Calculated properties

When Pb4C3Ge (Cm) is calculated with DFT (LDA) (remark: doubtful: it includes the strain energy of another functional's geometry), the formation energy from the elements is 0.83 eV per atom. When Mn$_2$Co$_2$N (P4/mmm, No. 123) is calculated with PET-OMat-S (machine-learned potential) (remark: without LO-TO splitting), the highest-frequency Γ mode without LO–TO splitting is 727 1/cm.